Simulation summary

Task: estimate the rev-vdW-DF2 result for the band of the Si-O stretch of O bonded to Hf and Si (mixed with the Hf-O stretch of O bonded to Hf and Si; one mode per cell) at the reacting site after the step O-HfI3* + H2S → O-HfI2(SH)* + HI (earlier: HfI4 binds at O-H and loses I as HI) on α-cristobalite SiO2(101) with 4.9 single silanols per nm² (1.6 nm² cell) (remark: such values missed their lab check in r2SCAN+rVV10; the product may have lower forms).
Answer: harmonic wavenumber 996 cm-1